Within WC, AgF6NiRb2 [Fm-3m] is found to have a density of states within about 0.2 eV of the Fermi level of 0.147 states/eV per atom, a spin polarisation near the Fermi level of 99.14 % and a largest spin moment on one atom of 1.068 μB.
ordered Cd0.5Hg0.5Se0.5Te0.5 [Pmm2] was studied in WC, where its lowest optical phonon at the zone centre (negative if imaginary) equals 21.68 cm⁻¹.
Within hybrid DFT (HSE06), ordered Cs0.5K0.5HBr2 [I422] is found to have a theoretical smallest direct gap of 5.496 eV.
Within DFT (PBEsol), BaLa2O4 [Cmcm] is found to have a volume of 18 Å³ per atom.